Calculated properties

When Hg4SeS3 in No. 25 is calculated with Stillinger-Weber (force field), the Debye temperature (elastic) is 192.3 K. When the (010) surface of PdSeS in P21/c (8.5 Å film) is calculated with PBE, the IP is 4.76 eV. When Si substituting for Ga (next to 6 Gd and 3 Mg) in MgGdGa in P-62m (16.7% Si) is calculated with optB86b-vdW+U, the net μ_spin per cell is 42.99 μ_B and the largest atomic spin magnetic moment is 6.930 μ_B. When CrPtTe2 in No. 164 is calculated with PET-OMat-S (machine-learned potential), the bulk modulus B0 is 79 GPa.